According to hybrid DFT (HSE06), a •N=Si2 center near the Si3N4 interface with polar Al0.25Ga0.75N surfaces (2.4 Å into the amorphous Si3N4 from interface 2, the N face, (000-1), of Al0.25Ga0.75N against Si3N4, total charge 0, reaction: N-H + H′2 → N-H′ + HH′) (remark: one path at one site in one model; an end point may not be fully relaxed; more than one step, with one saddle converged; not checked against measurements) has an E_TS − [E(neutral passivated site) + E(H2, gas)] of 1.54 eV.